{"formula": "La2Mg2Al15", "sg": "R-3m, rhombohedral", "xc": "r²SCAN", "ρ_ph(300 K) along the best-conducting direction (r2SCAN, SOC-corrected where applicable) [uOhm cm]": 17.04, "phonon-limited mass resistivity at 300 K [μΩ cm g/cm³]": 79.5}
{"formula": "LaMg4Ag2", "sg": "P4_2/mnm, tetragonal", "xc": "r²SCAN", "ρ_ph(300 K) along the best-conducting direction (r2SCAN, SOC-corrected where applicable) [uOhm cm]": 19.62}